First-principles data

r²SCAN+rVV10 predicts that a-Ge–S (23 at.% Ge and 77 at.% S) (remark: a learned potential made the glass) has a mass density of 2.475 g/cc, a Young's modulus E of 12.320 GPa, an average number of nearest neighbors per atom of 2.460, an average bond length of 2.191 Å and an energy of formation from the elements of -0.176 eV per atom.
r²SCAN+rVV10 predicts that amorphous Ge50As12Te38 (remark: a learned potential made the glass) has a mass density of 5.39 g/cc.
r²SCAN+rVV10 gives a-Mg₀.₄Al₀.₃₉Si₀.₂₁Ox (remark: a learned potential made the glass) a mass density of 2.894 g/cc, a Young's modulus E of 119.052 GPa, a cation coordination number (mean) of 4.506, an average bond length of 1.863 Å and an energy of formation from the elements of -3.069 eV per atom.
r²SCAN predicts that Fe–Ge–B amorphous alloy (76 at.% Fe, 12 at.% Ge and 12 at.% B) (remark: a learned potential made the glass) has a mass density of 7.537 g/cc, an average number of nearest neighbors per atom of 12.135, an average bond length of 2.532 Å and an energy of formation from the elements of 0.051 eV per atom.
r²SCAN+rVV10 predicts that a-In₀.₅₅Ge₀.₂₁Sn₀.₁₄W₀.₁Ox (remark: a learned potential made the glass) has a mass density of 6.23 g/cc.
r²SCAN+rVV10 gives a-Hf-Zr-Si-O-N (cation ratio Hf:Zr:Si = 57:27:16, N/(N+O) = 0.18) (remark: a learned potential made the glass) a mass density of 7.537 g/cc, a Young's modulus E of 139.553 GPa, a cation coordination number (mean) of 5.936, an average bond length of 2.079 Å and an energy of formation from the elements of -3.188 eV per atom.
r²SCAN+rVV10 predicts that a-Hf-Zr-O-N (cation ratio Hf:Zr = 94:6, N/(N+O) = 0.45) (remark: a learned potential made the glass) has a mass density of 9.716 g/cc, a Young's modulus E of 163.168 GPa, a cation coordination number (mean) of 5.930, an average bond length of 2.132 Å and an energy of formation from the elements of -2.775 eV per atom.
r²SCAN+rVV10 predicts that amorphous Ga17Te50S33 (remark: a learned potential made the glass; the alloy has partly unmixed) has a mass density of 4.76 g/cc.
r²SCAN predicts that Co–Mn–B amorphous alloy (58 at.% Co, 9 at.% Mn and 33 at.% B) (remark: a learned potential made the glass) has a mass density of 7.71 g/cc.
r²SCAN+rVV10 predicts that amorphous Al77Ti23 oxide (remark: a learned potential made the glass) has a mass density of 3.378 g/cc, a Young's modulus E of 151.331 GPa, a cation coordination number (mean) of 4.846, an average bond length of 1.843 Å and an energy of formation from the elements of -3.231 eV per atom.
r²SCAN+rVV10 predicts that amorphous Si78P22 oxide (remark: a learned potential made the glass) has a mass density of 2.326 g/cc, a Young's modulus E of 61.251 GPa, a cation coordination number (mean) of 4.031, an average bond length of 1.603 Å and an energy of formation from the elements of -2.797 eV per atom.
r²SCAN+rVV10 gives a-Ge–Sb–Se (16 at.% Ge, 24 at.% Sb and 60 at.% Se) (remark: a learned potential made the glass) a mass density of 4.819 g/cc, a Young's modulus E of 17.054 GPa, an average number of nearest neighbors per atom of 2.600, an average bond length of 2.531 Å and an energy of formation from the elements of -0.185 eV per atom.
r²SCAN gives Ni–Ca–W–P amorphous alloy (67 at.% Ni, 16 at.% Ca, 5 at.% W and 12 at.% P) (remark: a learned potential made the glass) a mass density of 6.84 g/cc.
r²SCAN+rVV10 predicts that a-Ge₀.₅₄Nb₀.₄₆Ox (remark: a learned potential made the glass) has a mass density of 3.720 g/cc, a Young's modulus E of 49.264 GPa, a cation coordination number (mean) of 4.590, an average bond length of 1.843 Å and an energy of formation from the elements of -2.253 eV per atom.
r²SCAN+rVV10 predicts that a-Ta₀.₇₁Al₀.₁₇Y₀.₁₂Ox (remark: a learned potential made the glass) has a mass density of 6.71 g/cc.
r²SCAN+rVV10 gives a-Ti₀.₆₆Al₀.₂₃Hf₀.₁₁Ox (remark: a learned potential made the glass) a mass density of 4.497 g/cc, a Young's modulus E of 136.800 GPa, a cation coordination number (mean) of 5.589, an average bond length of 1.941 Å and an energy of formation from the elements of -3.324 eV per atom.
r²SCAN gives Co–Nb–Al–Si amorphous alloy (58 at.% Co, 18 at.% Nb, 7 at.% Al and 17 at.% Si) (remark: a learned potential made the glass; some cells are partly ordered) a mass density of 7.75 g/cc.
r²SCAN+rVV10 predicts that amorphous Ge38Ga30Te32 (remark: a learned potential made the glass) has a mass density of 5.40 g/cc.
r²SCAN+rVV10 predicts that a-Ge–Te–Se (8 at.% Ge, 27 at.% Te and 65 at.% Se) (remark: a learned potential made the glass) has a mass density of 4.71 g/cc.
r²SCAN predicts that a-Ta–N (71 at.% Ta and 29 at.% N) (remark: a learned potential made the glass) has a mass density of 14.966 g/cc, an average number of nearest neighbors per atom of 10.713, an average bond length of 2.765 Å and an energy of formation from the elements of -0.526 eV per atom.
r²SCAN+rVV10 gives a-Mg₀.₃₁Al₀.₃Si₀.₂₆B₀.₁₃Ox (remark: a learned potential made the glass) a mass density of 2.720 g/cc, a Young's modulus E of 95.551 GPa, a cation coordination number (mean) of 4.248, an average bond length of 1.804 Å and an energy of formation from the elements of -2.991 eV per atom.
r²SCAN+rVV10 gives a-Ta₀.₅₉Ba₀.₂₃Si₀.₁₈Ox (remark: a learned potential made the glass) a mass density of 6.39 g/cc.
r²SCAN+rVV10 predicts that amorphous Nb65La18Bi12Si5 oxide (remark: a learned potential made the glass) has a mass density of 5.30 g/cc.
r²SCAN predicts that Co–Y amorphous alloy (77 at.% Co and 23 at.% Y) (remark: a learned potential made the glass) has a mass density of 7.20 g/cc.